Computed values

Task: estimate the DFT (r2SCAN) result for Mn8Sn in I4/mmm (+2% uniaxial strain along [001]).
Answer: mean transverse strain -0.723 %

Q: What does DFT-PBEsol give for YCo3 in R-3m (+2.4% uniaxial strain along [0001])?
A: The mean transverse strain is -0.762 %.

Task: estimate the r²SCAN+D3(BJ) result for S6 Sn1 Ta1 Ti1 in P3m1 (uniaxial strain ε = +0.5% along [11-20]).
Answer: mean transverse strain -0.108 %

Q: What does DFT-PBEsol give for N2 Ti1 W1 in P3m1 (uniaxial strain ε = +0.8% along [1-100])?
A: The mean transverse strain is -0.286 %.

Q: What does DFT-PBEsol give for CaFe2Si2 in I4/mmm (-3% uniaxial strain along [001])?
A: The mean transverse strain is 1.431 %.

Q: What does DFT (r2SCAN) give for CsNaCd2Sb2 in P-3m1 (-3% uniaxial strain along [1-100])?
A: The mean transverse strain is 1.093 %.

Task: estimate the DFT (r2SCAN) result for Co2 Ni1 Sc4 Zn1 in R-3m (uniaxial strain ε = +1.5% along [1-100]).
Answer: mean transverse strain -0.459 %

Task: estimate the DFT (r2SCAN) result for TaPt2Ni in I4/mmm (+3% uniaxial strain along [001]).
Answer: mean transverse strain -1.001 %

Q: What does hybrid DFT (HSE06) give for Mg1 P2 Pb1 in I-42d (uniaxial strain ε = +0.8% along [001])?
A: The mean transverse strain is -0.292 %.

Q: What does DFT (r2SCAN) give for Cu1 Sc2 Ti1 in P4/mmm (uniaxial strain ε = -1% along [001])?
A: The mean transverse strain is 0.381 %.

Task: estimate the DFT (r2SCAN) result for V5Ge3 in P63/mcm (-2% uniaxial strain along [1-100]) (remark: doubtful).
Answer: mean transverse strain 0.517 %

Task: estimate the DFT (r2SCAN) result for C2 Se1 Sn1 Ta4 in P-6m2 (uniaxial strain ε = -1.5% along [1-100]).
Answer: mean transverse strain 0.382 %

Task: estimate the DFT-PBEsol result for Br1 Ce2 Cl1 Se2 in P-4m2 (uniaxial strain ε = -1% along [001]).
Answer: mean transverse strain 0.254 %

Q: What does hybrid DFT (HSE06) give for Br3 Cs1 Pb1 in P4/mbm (uniaxial strain ε = -1% along [001])?
A: The mean transverse strain is 0.309 %.

Q: What does DFT (r2SCAN) give for Cu1 Ru2 Ti3 in P4/mmm (uniaxial strain ε = +1.6% along [001])?
A: The mean transverse strain is -0.447 %.

Task: estimate the DFT-PBEsol result for Co2 Fe1 Ni1 S6 in R3 (uniaxial strain ε = +0.75% along [0001]).
Answer: mean transverse strain -0.236 %

Task: estimate the DFT-PBEsol result for Al2 Co3 Mn1 in P-3m1 (uniaxial strain ε = +3% along [0001]).
Answer: mean transverse strain -0.560 %

Q: What does r²SCAN+rVV10 give for NbPt4S6Se4 in P3m1 (+0.8% uniaxial strain along [11-20])?
A: The mean transverse strain is -0.352 %.

Q: What does DFT (r2SCAN) give for famatinite-type In3GaAs4 in I-42m (-1.5% uniaxial strain along [001])?
A: The mean transverse strain is 0.521 %.

Task: estimate the DFT (r2SCAN) result for β-MoGe<sub>2</sub> (uniaxial strain ε = +0.8% along [110]).
Answer: mean transverse strain -0.110 %

Task: estimate the hybrid DFT (HSE06) result for Cd2Hg3S5 in R3m (+1.2% uniaxial strain along [1-100]).
Answer: mean transverse strain -0.423 %

Q: What does DFT (r2SCAN) give for V4ZnC2As in P-6m2 (-1.5% uniaxial strain along [11-20])?
A: The mean transverse strain is 0.379 %.

Q: What does DFT (r2SCAN) give for Ga1 Pd5 Zr1 in P4/mmm (uniaxial strain ε = -2% along [001])?
A: The mean transverse strain is 0.758 %.

Task: estimate the DFT (r2SCAN) result for CaLa2Zn6 in P6/mmm (+0.75% uniaxial strain along [0001]).
Answer: mean transverse strain -0.179 %